Formula & System & Functional & Isotropic ¹⁷O hyperfine coupling a [MHz] & Axial ¹⁷O hyperfine coupling b (A∥ = a + 2b) [MHz] & Quadrupole coupling eQVzz/h of ¹⁷O [MHz] & Net spin on the atom (in its Voronoi cell) [electrons] \\
\hline
baddeleyite (O$_{2}$Zr) & technetium substitutional on zirconium (TcZr), charge +1, spin 1, about C1 symmetry, nucleus: O with 1 Tc at 2.09 Å and 3 Zr at 2.19 to 2.34 Å, 2.09 Å from the atom with the most spin & PBEsol on HSE06 geometries & -1.64 & 3.08 & -3.47 & 0.065 \\